r2SCAN predicts that carborundum [No. 186] (wurtzite, (0001)[1-100] shear, all other stress components relaxed) has a shortest interatomic distance d(Si–C) at the highest stress for pairs that were neighbours before straining of 1.83 Å and a maximum Si–C bond length at peak stress (bonds as defined in the unstrained crystal) of 2.03 Å.